According to r²SCAN on r²SCAN+rVV10 geometries, a Pca2_1 ZrO2 (001) slab in vacuum (6 cation layers) (polar axis [001], coverage of 4 H2O per 27 Å² on each face, with 1 H⁺ per 27 Å² shifted from the positive face to the negative face) (remark: not checked against measurements; some molecules are loosely bound and turn easily; sensitive to the arrangement of H) has an electron potential energy in vacuum outside the positive polar surface minus that outside the negative one of -0.23 eV.
At the HSE06 ΔSCF on r²SCAN+rVV10 geometries level, a C atom (in a molecule with no bond to the surface; bonded to 2 H and 2 C; C-C 1.52 to 1.53 Å) of intact adsorbed BuPO3H2 on α-cristobalite SiO2(101) surface with 4.9 single silanol groups per nm² (adsorbed at a surface density of 0.61 × 10¹⁴ per cm²) (remark: not checked against measurements) shows a core-level C 1s binding-energy shift (relative to C bonded to 2 H and 2 C in gaseous BuPO3H2, 1.52 and 1.52 Å from its heavy neighbours) of -0.36 eV.
At the rev-vdW-DF2 level, the reaction Cu(hfac)2* → Cu(hfac)* + hfac* on Al-terminated θ-CuAl2(001) precovered with 2.7 C2H5 per nm² (1.83 nm² cell, hfac: hexafluoroacetylacetonate) (remark: this method missed its lab check on clean surfaces' barriers; the surface itself rearranges; it may split as it lands; DFT didn't follow the whole path) shows an E_a from the adsorbed reactant of 0.35 eV.
According to a mean-field microkinetic model on optB88-vdW//rev-vdW-DF2 (worse than guessing on published processes), thermal ALD cycle MoO2F2/purge/NH3/purge/H2/purge for Mo growth on Mo(110) (doses: 10 Pa for 2 s then 100 Pa for 10 s then 100 Pa for 10 s, with 5 s purges) (remark: this model missed its lab check; saturation is unsure, as dense layers rebuild the surface; no growth of Mo, with solid MoN favoured; that may be false, as this functional puts deposition too far uphill) has a net growth per cycle of molybdenum at a deposition temperature of 100 °C of 0.00 atoms/nm², a net growth per cycle of molybdenum at a deposition temperature of 200 °C of 0.00 atoms/nm² and a net growth per cycle of molybdenum at a deposition temperature of 300 °C of 0.00 atoms/nm².
At the ωB97M(2)//PBE0-D3(BJ) level, the gas-phase reaction MoCl3(NMe2)2 → MoCl3(NMe2) + NMe2 (remark: not checked against measurements) shows a bond dissociation energy at 298 K (as an enthalpy) of 211.6 kJ mol⁻¹.
At the ωB97M-V/SMD//B3LYP-D4 level, H3PO4-mediated Ge–O cleavage of GeF3-OSiH3 in water (cluster model for the oxide of SiGe) (3 extra explicit H2O, [etchant] = 1 M, associative pathway) (remark: this method missed its lab check) shows a relative electronic energy of the first intermediate (adduct, separated reactants = 0) of -104.5 kJ mol⁻¹, an electronic energy of the second transition state (formation of the Ge–O bond) with respect to the isolated reactants of -85.1 kJ mol⁻¹, a ΔE_elec of INT2 (adduct) vs. separated reactants of -129.9 kJ mol⁻¹, an electronic energy of the hydrogen-transfer transition state (TS3) referenced to the infinitely separated reactants of -111.4 kJ mol⁻¹, an electronic energy of the third intermediate (an adduct) with respect to the isolated reactants of -119.1 kJ mol⁻¹ and a ΔE_elec(separated reactants → TS4, H transfer) of -105.1 kJ mol⁻¹.
At the DFT-r2SCAN level, Pca2₁ ZrO2 with 6.25% Ge on the cation sites (stress-free, single Zr30Ge2O64 special quasirandom structure, collective polarization reversal through the nonpolar tetragonal intermediate) (remark: not checked against measurements) shows a switching barrier E_b of 17.3 meV per formula unit, a total energy change on polarization reversal with the dopant configuration frozen of 10.0 meV per formula unit and a P_sp (half the switching charge along c) of 40.7 μC cm⁻².
According to DFT-r2SCAN, the coincidence interface of Ru(0001) with N-terminated wurtzite AlN(000-1) (coincidence-site match of 4:3 surface cells, θ = 30°, AlN strain 0.5%, 0.5%) (remark: an idealized interface) has a lowest formation energy of an interfacial Ru vacancy (against bulk Ru) of 1.07 eV and a lowest formation energy of an interfacial Ru interstitial (against bulk Ru) of 5.45 eV.
According to binary-encounter-Bethe (BEB) theory on Hartree-Fock orbitals with an ωB97M-V threshold, gaseous Sb(NMe2)3 (name: tris(dimethylamido)antimony) (remark: not checked against measurements) has an electron-impact ionization rate constant (Maxwellian EEDF, T_e = 2 eV) of 1.1e-15 m³/s, an electron-impact ionization rate constant (Maxwellian EEDF, T_e = 3 eV) of 6.8e-15 m³/s, an electron-impact ionization rate constant (Maxwellian EEDF, T_e = 5 eV) of 3.9e-14 m³/s and an electron-impact ionization rate constant (Maxwellian EEDF, T_e = 10 eV) of 1.9e-13 m³/s.
At the PBE0-D3(BJ) level, gaseous WO2HF shows a permanent electric dipole moment of 2.04 D, an energy of the highest occupied molecular orbital of -9.70 eV, a calculated energy difference between the LUMO and the HOMO of 6.64 eV, a zero-point energy (ZPE) of 42.0 kJ mol⁻¹, a standard molar entropy at 298 K of 309 J/(mol K) and a strongest IR band position (harmonic) of 1034 cm⁻¹.
According to optB88-vdW//rev-vdW-DF2, the (111) surface of ZrSi2 in Cmcm (outer planes as cut: Si2/Si/Zr/Zr at depths of 0.0/0.8/0.9/1.7 Å, axes: 3.7 × 14.8 × 3.7 Å) (remark: not checked against measurements) has a surface energy σ (at mid-range chemical potentials) of 1.67 J m-2.
At the BEEF-vdW on rev-vdW-DF2 geometries level, an ordered monolayer of the amine C4H11N (R-NH2 → RNH2*, R = butyl) on bare Cu(111) (3.64 molecules per nm², 1 per cell) (remark: this kind of calculation missed its lab check; such changes were mostly too negative) shows a work function shift ΔΦ on coating of -2.35 eV.
According to HSE06//r²SCAN+rVV10, 4H-SiC(0001), with one H on each top Si atom, after adsorbing 2.0 HCl per nm² (0.98 nm² cell) (remark: a rebuilt layer, which a real surface needn't reach; on the hexagonally stacked one of this polytype's two terraces; r2SCAN+rVV10 missed its lab check on level shifts) has a shift of the vacuum level from the unmodified surface, relative to the potential deep in the slab of 0.23 eV.
At the CCSD(T)//ωB97X-D3(BJ) level, the gas-phase ion-pair formation e⁻ + AlMe2(CF3) → AlMe2⁺ + CF3⁻ + e⁻ (remark: not checked against measurements) shows a 0 K thermochemical threshold energy of 8.00 eV.
At the r²SCAN+rVV10 level, the etch step (*Ge)2(*GeH)Si(OH) + HCl(g) → (*Ge)2(*GeH)SiCl + H2O(g) (HCl replacing OH) on slab of Si0.5Ge0.5(100) with OH and H bonded to the Si and Ge atoms of each dimer, respectively, on alternating sides of the row (1.22 nm² slab cell, reaction at the Si with starting bonds of 1.66 Å to O and 2.39, 2.39 and 2.46 Å to Ge, of which the 1.66 Å one is cleaved) (remark: its k-points omit Γ, so the gap may be too wide; one random arrangement of the alloy) shows a position of the slab's highest filled level prior to reaction, with the vacuum level set to zero of -4.73 eV, a position of the slab's lowest empty level prior to reaction, with the vacuum level set to zero of -3.24 eV and an E_HOMO of the reacted slab (E_vac = 0, any gas product removed) of -4.90 eV.
At the CCSD(T)//ωB97X-D3(BJ) level, the gas-phase dissociation TaHCl3 → TaCl3 + H (remark: not checked against measurements; a ground state's spin is unsure) shows a bond strength (BDE, 0 K) of 2.79 eV.
At the HSE06 on r²SCAN+rVV10 geometries level, Sn-doped tetragonal Hf0.5Zr0.5O2 (P42/nmc) with 6.25% of the cation sites substituted (Hf15Zr15Sn2O64 SQS supercell, one configuration, matched to the polar phase's (001) plane at -2% biaxial strain, own lowest-energy orientation) (remark: not checked against measurements; the tetragonal cell is distorted, and is tetragonal only on average) shows a calculated energy band gap (counting any defect levels) of 5.73 eV.
At the HSE06 ΔSCF level, an O atom (bonded to 2 Si at 1.60 to 1.67 Å with an angle of 151°; 4.0 Å from the defect's centre; 0.9 Å into the amorphous SiO2 from the interface) at interstitial H (charge -1; 3.0 Å into the Si from the interface) in a stack of SiO2/Si(111) (remark: atoms' shifts narrowly missed their lab check; one small model of the interface) shows an E_B − ⟨E_B⟩ for O 1s (average taken inside the amorphous SiO2 without the defect) of -1.56 eV.
According to B3LYP-D4/C-PCM with 12 explicit outer waters, [Ge(HO2)2(OH)2(H2O)] dissolved in water (trigonal bipyramidal, singlet, ligand bound by 2 O, protonated at O ×2; ligand, in any protonation state: peroxide) has an average distance between Ge and the ligand's coordinating O of 1.869 Å, an average Ge–OH bond length of 1.782 Å, a mean Ge–O(water) bond distance of 2.044 Å, a H-bond count with outer waters (solute as donor) of 6 and a number of hydrogen bonds donated to the solute by outer-shell water molecules of 6.
At the r²SCAN+rVV10 on rescaled rev-vdW-DF2 geometries level, outward diffusion of C at the Rh(111) surface (1.8 C atoms/nm², from its most stable site 2.15 to 4.3 Å deep to that up to 2.15 Å deep) (remark: the slab may have a lower magnetic state) shows an overall energy barrier without zero-point correction of 2.20 eV.
At the ωB97M-V/SMD//B3LYP-D4 with no outer waters level, the exchange reaction C6H6O2 + [SiO(OH)3]⁻ ⇌ H2O + [Si(C6H4O2)(OH)3]⁻ in aq. solution (ligand, in any protonation state: catecholate) (remark: not checked against measurements, and ωB97M-V/SMD's mean absolute error on binding constants is 8.1 log units) shows a common logarithm of the reaction equilibrium constant at 25 °C of 5.9 and a ΔG°_rxn(25 °C) of -33.4 kJ mol⁻¹.
According to scalar-relativistic r²SCAN, an isolated pair of neutral Tc and Rh atoms (lowest electronic state found, positive if the Rh end is positive) has a dipole moment μ at an interatomic distance of 0.3 Å of -0.07 D, a dipole moment μ at an interatomic distance of 0.35 Å of 0.60 D, a dipole moment μ at an interatomic distance of 0.4 Å of -0.51 D, a dipole moment μ at an interatomic distance of 0.45 Å of -0.97 D, a dipole moment μ at an interatomic distance of 0.5 Å of -1.51 D and a dipole moment μ at an interatomic distance of 0.6 Å of 0.50 D.
At the r²SCAN+rVV10 level, RuO4 adsorbed on model native oxide of W: a-WO3, 4.1 OH nm⁻² (1.46 nm² supercell) (remark: not checked against measurements; one patch of a glass that a learned potential made) shows an adsorption energy for molecular (undissociated) adsorption, negative if favorable of -0.69 eV.
At the PBEsol on HSE06 geometries level, a substitutional Si impurity at the Hf site (Si_Hf) in m-HfO2 (charge +1, spin 1/2, about C1 symmetry, nucleus: Si with 5 O at 1.71 to 1.88 Å, part of the defect, 2.76 Å from the atom with the most spin) shows a net spin within the atom's Voronoi cell of -0.005 electrons.